Computed values

RPBE-D3//r2SCAN+rVV10 predicts that NF3 adsorbed on AlN(0001), with NH2 on three in four of the top Al atoms and NH3 on the rest (coverage 1.00 per nm², intact) (remark: not checked against measurements; the slab has an unscreened polarization field) has an adsorption energy, negative when adsorption is favourable of -0.11 eV.